Simulation summary

| compound | symmetry | case | functional | remark | result |
|---|---|---|---|---|---|
| barium zinc oxysulfide | P3m1 | Cl at the O position, 1-in-9 replacement | HSE06 | doubtful: it includes the strain energy of another functional's geometry | energy of substitution 3.0 eV |
| Pt<sub>2</sub>RuTa | P4/mmm | Mo at the Ta position, 1-in-8 replacement | PBEsol | - | mean density of states in a window of roughly ±0.4 eV centred on E<sub>F</sub> 0.576 states/eV per atom |